When the reaction N2O* → NO* + N* on Ru(0001) precovered with 1.3 dmbd per nm² (1.59 nm² cell, dmbd: 2,3-dimethylbutadiene) is calculated with RPBE//rev-vdW-DF2 (remark: not checked against measurements), the energy change of the surface reaction, each species adsorbed on its own is -2.24 eV.

We ran optB88-vdW//rev-vdW-DF2 on the bond-breaking step CHCHCHCHCCHCH* → CHCHCHCHC* + C2H2* on η2-CuAl(001) (b < c < a) terminated in Al/Cu (remark: not checked against measurements) and found that its energy change of the surface reaction, each species adsorbed on its own is 0.35 eV.

When H transfer to the surface (SiH3Cl* → SiH2Cl* + H*) on the Si-terminated NiSi2(111) slab with a preadsorbed Cl layer of 9.5 atoms nm⁻² (1.15 nm² cell) is calculated with rev-vdW-DF2 (remark: not checked against measurements; the surface itself rearranges; the layer rearranges into a higher form than its reference, and a lower one may exist), the energy change of the surface reaction, each species adsorbed on its own is 0.69 eV.

We ran HSE06-D3(BJ)//r²SCAN+rVV10 on the reaction Cl* + H* → HCl(g) (recombinative desorption) at the two atoms of one dimer (Si-Cl and Si-H) on otherwise H-covered Ge(001)-2×1, with its top layer of Si (2.56 nm² cell) (remark: not checked against measurements) and found that its ΔE_rxn (separated products) is 2.95 eV.

When the decomposition of surface-bound Mo(CH2CHCHCH2)3 to surface-bound Mo(CH2CHCHCH2)2(CH2CHCCH2) and hydrogen adatom on Mo(110) is calculated with r²SCAN+rVV10//rev-vdW-DF2 (remark: this method puts whole depositions too far uphill), the energy change of the surface reaction, each species adsorbed on its own is -0.23 eV.

We ran rev-vdW-DF2//r²SCAN+rVV10 on the etch step (*Si)SiF3 + Cl(g) → *Si• + SiClF3(g) (Cl• breaking the last Si-Si back bond; once the site has reacted with 2 F2) on Si(111) with every top Si atom bearing a single F (1.15 nm² cell) (remark: not checked against measurements; an adsorbed atom starts beneath the surface; its electronic state is in doubt; without the halogen atom's spin-orbit coupling) and found that its reaction energy before product desorption, relative to the separated reactants is -3.13 eV.

We ran RPBE//r²SCAN+rVV10 on the reaction GaCl(g) + NH2* → NH(GaHCl)* (insertion in a surface bond) at a surface Al atom on H/AlN(0001), with the reaction site excluded from the H coverage (H on three top atoms in four, a neighbouring Al bears H, 1.00 nm² cell) (remark: not checked against measurements; other bonds change too; the surface rearranged as it relaxed) and found that its product energy referenced to the separated reactants is -0.65 eV.

We ran r²SCAN+rVV10//rev-vdW-DF2 on the surface reaction SiCl2F2(a) → SiClF2(a) + Cl(a) on the Si termination of HfSi(210) (unit cell axes b < c < a) (remark: not checked against measurements) and found that its energy change of the surface reaction, each species adsorbed on its own is -1.69 eV.

We ran PBE0-D3(BJ) on r²SCAN+rVV10 geometries on the reaction Si-Si + HBr → Si-Br + H-Si of one molecule with one Si-Si bond in amorphous SiO_x (x = 1.75) in a supercell of composition Si40O70 (at one 2.35 Å bond picked as typical, with the attacked Si bonded to 3 O and 1 Si, and the leaving Si to 3 O and 1 Si at angles of 106°, 109° and 117° to the bond) (remark: the same calculation in r2SCAN+rVV10 missed its lab check on reaction energies; the glass is a bond-switching model; other bonds change too) and found that its E(product) − E(empty glass) − E(free molecule) is 0.99 eV.

We ran rev-vdW-DF2 on the CHCHCHCHCCHCH* fragmentation step giving CHCHCCHCH* + C2H2* on an Rh(100) slab (remark: not checked against measurements) and found that its energy change of the surface reaction, each species adsorbed on its own is -0.40 eV.

When dissociation of adsorbed CH3C(CH2)NH2 into CH2C(CH2)NH2* and H* on Al-terminated NiAl(100) is calculated with optB88-vdW//rev-vdW-DF2 (remark: not checked against measurements), the energy change of the surface reaction, each species adsorbed on its own is 0.16 eV.

When the reaction OH* + N2H4 → NHNH2* + H2O (surface group's replacement) on hydroxylated α-Al2O3(0001) surface bearing 15.3 bridging OH per nm² (1.37 nm² cell) is calculated with HSE06-D3(BJ)//r²SCAN+rVV10 (remark: not checked against measurements; the product isn't quite the equation's), the ΔE_rxn (separated reactants → separated products) is 2.88 eV, the ΔE (separated reactants → adsorbed products, before desorption) is 2.15 eV and the desorption energy E_des of the gaseous product is 0.73 eV.

When the etch step (*N)3SiF + HF(g) → (*N)2SiF2 + *NH (HF breaking the Si-N back bond, with a neighbouring group of the surface as the proton's relay) on Si3N4 (amorphous, surface NH2: 4.3 nm⁻², surface NH: 4.3 nm⁻²) (at the Si that starts bonded to F at 1.61, N at 1.74, N at 1.74 and N at 1.75 Å, whose 1.74 Å bond breaks, 1.16 nm² cell) is calculated with RPBE//r²SCAN+rVV10 (remark: not checked against measurements; its edge-sharing tetrahedra may be unusually reactive; one patch of a glass that a learned potential made; one site of one small amorphous model; the surface is metastable, as it has a lower form), the relative energy of the product (separated reactants = 0) is -0.60 eV.

We ran RPBE//r²SCAN+rVV10 on the reaction O-H* + O-AlMe(OiPr)* → (O)2Al(OiPr)* + CH4 (later ligand exchange; following O-H* + AlMe2(OiPr) → O-AlMe(OiPr)* + CH4; the grafted Al is bonded to one O and one OH of the surface) on hydroxylated (0001) slab of hexagonal La2O3 bearing 10.0 OH per square nanometer of surface (1.20 nm² cell) (remark: not checked against measurements; may be largely strain) and found that its ΔE_rxn (separated products) is -0.89 eV, its reaction energy, final state = products on the surface before desorption is -0.79 eV and its E_des of the gaseous product is -0.10 eV.

When the surface step Al(CH3)ClF* → AlClF* + CH3* on Al-terminated ZrAl3(110) with the D0₂₃ structure is calculated with optB88-vdW//rev-vdW-DF2 (remark: this method puts whole depositions too far uphill), the energy change of the surface reaction, each species adsorbed on its own is 0.41 eV.

When the reaction W-O + HBr → W-Br + H-O of one molecule with one W-O bond in amorphous WO3 (at one 1.7 Å bond picked for a low transition state, with the attacked W bonded to 4 O, and the leaving O to 1 W) is calculated with rev-vdW-DF2 on r²SCAN+rVV10 geometries (remark: the same calculation in r2SCAN+rVV10 missed its lab check on reaction energies; a learned potential made the glass; other bonds change too; its cells are open ones, with large voids; the search is unsure in glasses with a metal; the molecule splits at another bond first; the attacked bond doesn't fully break), the E(product) − E(empty glass) − E(free molecule) is -1.12 eV.

When the splitting of AlH(CH3)2* into AlH(CH3)* and CH3* on the aluminum-terminated (110) face of Al3Ti already carrying 15.0 adsorbed fluorine atoms per square nanometer (1.4 nm² cell) is calculated with r²SCAN+rVV10//rev-vdW-DF2 (remark: this method puts whole depositions too far uphill; the surface itself rearranges; an adsorbed state may be short-lived; the layer rearranges into a lower form than its reference; the layer has a lower arrangement that the search missed; may include a further rebuilding of the surface), the energy change of the surface reaction, each species adsorbed on its own is -1.33 eV.

We ran RPBE//rev-vdW-DF2 on the reaction CH3NH2* → CH3NH* + H* on Al-terminated Ni2Al3(10-11) (remark: not checked against measurements) and found that its energy change of the surface reaction, each species adsorbed on its own is -0.80 eV.

When the reaction Y-O-H* + ZrCl4 → Y-O-ZrCl3* + HCl (next cycle's ligand exchange; following O-H* + YCp3 → O-Y(C5H5)2* + CpH and then O-Y(C5H5)2* + H2O → O-Y(C5H5)(OH)* + CpH and then O-Y(C5H5)(OH)* + H2O → O-Y(OH)2* + CpH; the grafted Y is bonded to three O and one OH of the surface) on α-cristobalite SiO2(101) surface with 4.9 single silanol groups/nm² (1.63 nm² cell) is calculated with RPBE//r²SCAN+rVV10 (remark: not checked against measurements; a surface group had already gained or lost an atom, unlike in the equation; the starting fragment isn't quite the equation's), the ΔE_rxn (separated reactants → separated products) is 0.01 eV, the reaction energy from separated reactants to separated products at the most favorable site found is -0.38 eV, the ΔE (separated reactants → adsorbed products, before desorption) is -0.18 eV and the desorption energy E_des of the gaseous product is 0.19 eV.

We ran RPBE//rev-vdW-DF2 on the splitting of Si3H8* into SiH3SiH2* and SiH3* on the silicon-terminated (10-12) face of NbSi2 already carrying 6.5 adsorbed bromine atoms per square nanometer (1.53 nm² cell) (remark: not checked against measurements; the surface itself rearranges; an adsorbed state may be short-lived; the layer rearranges into a higher form than its reference, and a lower one may exist) and found that its energy change of the surface reaction, each species adsorbed on its own is 0.64 eV.

We ran RPBE//rev-vdW-DF2 on the reaction MoI4* + SiI3* → MoI3* + SiI4* on Mo/Si-terminated tetragonal MoSi2(110) (remark: this method puts whole depositions too far uphill) and found that its energy change of the surface reaction, each species adsorbed on its own is 1.00 eV.

We ran rev-vdW-DF2 on r²SCAN+rVV10 geometries on the reaction Si-N + H2 → Si-H + H-N of one molecule with one Si-N bond in amorphous Hf2Si2O5N2 (at one 1.68 Å bond picked as typical, with the attacked Si bonded to 2 O and 2 N, and the leaving N to 2 Si and 1 Hf at angles of 126° and 134° to the bond) (remark: the same calculation in r2SCAN+rVV10 missed its lab check on reaction energies; a learned potential made the glass; the search is unsure in glasses with a metal; the attacked bond doesn't fully break) and found that its E(product) − E(empty glass) − E(free molecule) is 1.25 eV.

When the surface reaction CH3OH(ads) + Br(ads) → CH3O(ads) + HBr(ads) on W(110) is calculated with optB88-vdW//rev-vdW-DF2 (remark: not checked against measurements), the energy change of the surface reaction, each species adsorbed on its own is 0.98 eV.

When the etch step (*Ge)GeF3 + F(g) → *Ge• + GeF4(g) (F• breaking the last Ge-Ge back bond; once the site has reacted with 2 HF) on (2×1) Ge(100) with H on every dimer atom, one each (1.28 nm² cell) is calculated with r²SCAN+rVV10 (remark: not checked against measurements; its electronic state is in doubt), the reaction energy before product desorption, relative to the separated reactants is -2.96 eV and the desorption energy (E_des) of the gas-phase product is 0.39 eV.

We ran r²SCAN+rVV10//rev-vdW-DF2 on the reaction OCCH2CO* → CH2CO* + CO* on Ir(100) (remark: not checked against measurements) and found that its energy change of the surface reaction, each species adsorbed on its own is -1.25 eV.

When the reaction Al-O + H2 → Al-H + H-O of one molecule with one Al-O bond in amorphous Al3O3N (at one 1.74 Å bond picked for a low transition state, with the attacked Al bonded to 3 O and 1 N, and the leaving O to 3 Al at angles of 117° and 126° to the bond) is calculated with r²SCAN on r²SCAN+rVV10 geometries (remark: the same calculation in r2SCAN+rVV10 missed its lab check on reaction energies; a learned potential made the glass; other bonds change too; the search is unsure in glasses with a metal; the attacked bond doesn't fully break), the E(product) − E(empty glass) − E(free molecule) is 1.15 eV.

When the ligand transfer F* + AlCl(CH3)2 → Cl* + AlF(CH3)2, which hands Cl to a top Sc atom (originally bonded to 5 F; already with 2 Cl in place of as many F) on five-coordinate site of ScF3(100) (1.62 nm² cell) is calculated with rev-vdW-DF2//r²SCAN+rVV10 (remark: not checked against measurements; other bonds change too), the ΔE_rxn (separated reactants → separated products) is -0.24 eV, the reaction energy before product desorption, relative to the separated reactants is -1.25 eV and the desorption energy (E_des) of the gas-phase product is 1.01 eV.

We ran r²SCAN+rVV10//rev-vdW-DF2 on the reaction AlH(iPr-amd)* → AlH* + iPr-amd* on Al/Cu-terminated θ-CuAl2(101) (iPr-amd: N,N'-diisopropylacetamidinate) (remark: this method puts whole depositions too far uphill) and found that its energy change of the surface reaction, each species adsorbed on its own is 0.32 eV.

When the reaction Ir(C2H4)2(Cp)* → Ir(C2H4)(Cp)* + C2H4* on Si-terminated IrSi(011) (axes b < a < c) is calculated with r²SCAN+rVV10//rev-vdW-DF2 (remark: this method puts whole depositions too far uphill), the energy change of the surface reaction, each species adsorbed on its own is -1.11 eV.

When the reaction O-H* + WF6 → O-WF5* + HF (first ligand exchange) on hydroxylated rutile SnO2(110) with 4.7 terminal and 4.7 bridging OH groups per nm² (1.29 nm² cell) is calculated with HSE06-D3(BJ)//r²SCAN+rVV10 (remark: not checked against measurements; sensitive to the slab's thickness), the ΔE_rxn from the separated reactants to the separated products is -0.35 eV, the reaction energy at the most stable site found, from separated reactants to separated products is -0.69 eV, the reaction energy ΔE, separated reactants → adsorbed products (before desorption) is -0.96 eV and the E_des of the gaseous product is 0.61 eV.

We ran r²SCAN+rVV10//rev-vdW-DF2 on the step TiBr4* + SiH3* → TiBr3* + SiH3Br* on the Si/Ti-terminated (131) facet of C54-TiSi2 (axes a < b < c) (remark: this method puts whole depositions too far uphill) and found that its energy change of the surface reaction, each species adsorbed on its own is 0.37 eV.

When the reaction CH4(g) → CH3* + H* (dissociative adsorption; CH3 goes to the In rest atom and H to the In adatom) at an adatom and the nearest rest atom (bare In and bare In) on clean InN(0001) surface with indium adatoms in a (2×2) arrangement (1.30 nm² cell) is calculated with rev-vdW-DF2//r²SCAN+rVV10 (remark: not checked against measurements; its electronic state is in doubt; the path was followed in a higher electronic state), the product energy referenced to the separated reactants is -0.15 eV.